With DFT (r2SCAN), we obtain for half-Heusler FeZrTe an electron DOS effective mass of 5.7 m_e, an effective density of states in the conduction band at 300 K of 3.4e+20 cm⁻³, a ΔE to next CB of 0.09 eV, a hole mass of 1.1 m_e, a density of states effective mass of holes of 4.1 m_e and an effective valence band density of states (300 K) of 2.1e+20 cm⁻³.

Calculations on ScInBr4 (C2/m, monoclinic) with r²SCAN+rVV10 shifted to the HSE06 gap yield a calculated absorption threshold measured from the band-gap energy of 0.67 eV, a direct optical absorption onset E_onset at 10 μm⁻¹ of 3.28 eV, a direct-transition absorption coefficient α(589 nm) of 0.00 per μm and an ideal PCE at 0.5 μm absorber thickness (direct transitions only) of 6.2 %.

With DFT (r2SCAN), we obtain for Ti3TaPd2 (P4/mmm, tetragonal) a Ti 3d electron count per atom (filled states) of 2.8, an EF-referenced center of mass of the occupied Ti 3d partial DOS of -1.75 eV, a Ta 5d electron count per atom (filled states) of 4.1, an EF-referenced center of mass of the occupied Ta 5d partial DOS of -1.91 eV, a Pd 4d electron count per atom (filled states) of 9.2 and an EF-referenced center of mass of the occupied Pd 4d partial DOS of -3.91 eV.

Calculations on C6H12O4·H2O (C2, monoclinic) with r²SCAN+rVV10 yield an E_form of -0.57 eV/atom.

With DFT (r2SCAN), we obtain for MnRu2As (Fm-3m, cubic) an ε2^inter(0.5 eV) of 21, an ε2^inter(0.75 eV) of 17, an ε2^inter(1 eV) of 23, an ε2^inter(1.25 eV) of 25, an ε2^inter(1.5 eV) of 27 and an ε2^inter(2 eV) of 18.

Calculations on LiCa2PuS4 (P2/m, monoclinic) with r²SCAN shifted to the HSE06 gap yield a RI at 589 nm (vibration direction 44° from a) of 2.37, a refractive index nb at 589 nm of 2.43 and a principal refractive index at 589 nm (axis inclined 25° to c) of 2.52.

With DFT (r2SCAN), we obtain for CrPd4Cu (P4/mmm, tetragonal) a cell volume per atom of 14.2 A^3/atom.

With hybrid DFT (HSE06), we obtain for Rb2KAu3Bi2 (R-3m, rhombohedral) a calculated band gap of 1.35 eV.

With r²SCAN shifted to the HSE06 gap, we obtain for Ba3CaNb2O9 (P-3m1, trigonal) a long-wavelength refractive index of 2.07, an optical permittivity ε_opt of 4.28, a refractive index at 589 nm of 2.12, a long-wavelength refractive-index anisotropy of 0.027, a Δn at 589 nm of 0.030 and an Abbe number (νd) of 29.

Calculations on CaRu2Ge2 (Fddd) with DFT (r2SCAN) yield a Re εr at 633 nm wavelength of 6.5 and a dielectric loss factor ε″ at 633 nm wavelength of 13.

With hybrid DFT (HSE06), we obtain for AgNiNpO6 (P-31c) a largest absolute integrated magnetization in any Ni atomic sphere of 1.47 Bohr magnetons, a largest absolute integrated magnetization in any Ag atomic sphere of 0.67 Bohr magnetons and a largest absolute integrated magnetization in any O atomic sphere of 0.15 Bohr magnetons.

With hybrid DFT (HSE06), we obtain for BaCa2ZnF8 (P-1, triclinic) a calculated smallest direct band-gap energy Eg,dir of 7.68 eV and a calculated band gap in the presence of spin-orbit coupling of 7.45 eV.

Calculations on CuMo6Se8 (R-3, rhombohedral) with DFT (r2SCAN) yield a first-neighbor distance r(Cu–Se) of 2.30 Å and a first-neighbor distance r(Mo–Se) of 2.54 Å.

With DFT (r2SCAN), we obtain for CrNi5Rh2 (Pbam) a mean atoms-in-molecules (AIM) basin volume for Cr of 9.6 Å3, a mean atoms-in-molecules (AIM) basin volume for Ni of 10.9 Å3 and a mean atoms-in-molecules (AIM) basin volume for Rh of 15.0 Å3.

Calculations on 6H-perovskite Ba3YRu2O9 with DFT (r2SCAN) yield an avg. Bader charge (Ba) of 1.61 e, an avg. Bader charge (Y) of 2.19 e, an avg. Bader charge (Ru) of 1.94 e and an avg. Bader charge (O) of -1.21 e.

With DFT (r2SCAN), we obtain for Rh3Zn2In2 (C2/m, monoclinic) an absolute value of eQV_zz/h at the indium nucleus of 198 MHz and a highest In NQR frequency of 32.8 MHz.

With r²SCAN+rVV10, we obtain for Tl3TbBi2Se6 (C2/m, monoclinic) (remark: 4f levels left out) an energy above the ground-state hull of 3 meV atom⁻¹, a theoretical density of 7.87 g cm⁻³ and a formation enthalpy with spin-orbit coupling of -0.801 eV/atom.

With r²SCAN+rVV10, we obtain for Na2CaNpTe4 (P2/m) a hole effective mass along the b axis of 0.69 m_e, an effective mass of holes in a direction inclined at 11° to [101] of 1.8 m_e and an effective mass of holes in a direction inclined at 10° to [10−1] of 3.2 m_e.

Calculations on Nb12Ga3Ge (Pmmm, orthorhombic) with DFT (r2SCAN) yield an avg. Bader charge (Nb) of 0.32 e, an avg. Bader charge (Ga) of -0.89 e and an avg. Bader charge (Ge) of -1.17 e.

With DFT (r2SCAN), we obtain for NaAm3TaO6 (R-3c, rhombohedral) a max. atomic-sphere spin moment ms of 6.03 Bohr magnetons and a ΔE (lowest non-altermagnetic order minus lowest altermagnetic order) of -12 meV per magnetic atom.

Calculations on Tl2USi4O12 (C2/c, monoclinic) with DFT (r2SCAN) yield a first-neighbor distance r(Si–O) of 1.60 Å, a first-neighbor distance r(U–O) of 1.84 Å and a first-neighbor distance r(Tl–O) of 2.77 Å.

Calculations on Ba2AgGaS4 (P21/c) with r²SCAN+rVV10 shifted to the HSE06 gap yield a long-wavelength refractive index of 2.32, an optical permittivity ε_opt of 5.41, a refractive index at 589 nm of 2.45, a long-wavelength refractive-index anisotropy of 0.078, a Δn at 589 nm of 0.084 and an Abbe number (νd) of 14.

With DFT (r2SCAN), we obtain for Sc10RuPd3 (P63/mmc) a partial DOS of Sc 3d states at EF per eV and Sc atom of 1.21, a partial DOS of Ru 4d states at EF per eV and Ru atom of 0.28 and a partial DOS of Pd 4d states at EF per eV and Pd atom of 0.086.

With r²SCAN+rVV10, we obtain for the 119Sn Mössbauer spectrum of K2SrSnCl6 (R3, rhombohedral) a chemical isomer shift of tin relative to SnO2 or CaSnO3 of 4.37 mm/s, a ΔEQ(Sn) of -0.05 mm/s, an EFG tensor eigenvalue Vzz for Sn of 0.59 ×10²¹ V/m² and an asymmetry parameter of the electric field gradient at Sn of 0.00.